Computed values

Formula; Method; Remark; Thermochemical threshold energy at 0 K [eV]
gas-phase electron-impact dissociative ionization e + AlCl2(SH) → AlCl2⁺ + SH + 2e; r2SCAN-D4//ωB97X-D3(BJ); not checked against measurements; 11.81
loss of H⁻ from AsH2 on gas-phase electron attachment to leave neutral AsH; PBE0-D3(BJ)//ωB97X-D3(BJ); not checked against measurements; 2.29
gas-phase dissociative ionization e⁻ + CoCp(CO)2 → CoCp(CO) + CO⁺ + 2 e⁻; ωB97M-V//ωB97X-D3(BJ); "not checked against measurements; unsure, as CCSD(T) disagrees; the double hybrid and the other functionals disagree"; 15.32
EI fragmentation B(CF3)Cl2 + e⁻ → [CF3]⁺ + BCl2 + 2e⁻ (gas phase); CCSD(T)//ωB97X-D3(BJ); not checked against measurements; 13.35
gas-phase ion-pair formation e⁻ + AlH2(NEtMe) → AlH(NEtMe)⁺ + H⁻ + e⁻; CCSD(T)//ωB97X-D3(BJ); not checked against measurements; 9.19
gas-phase dissociative ionization e⁻ + GaCl3(OMe2) → GaCl2(OMe2) + Cl⁺ + 2 e⁻; B2GP-PLYP-D3(BJ)//ωB97X-D3(BJ); not checked against measurements; 17.33
the gas-phase ion-pair formation e⁻ + NFBr2 → NFBr⁺ + Br⁻ + e⁻; ωB97M-V//ωB97X-D3(BJ); not checked against measurements; 8.22
electron-impact ion-pair formation from gas-phase SnCl3(OCH2CF3) yielding SnCl3⁻ and rearranged OCH2CF3⁺; ωB97M-V//ωB97X-D3(BJ); not checked against measurements; 6.84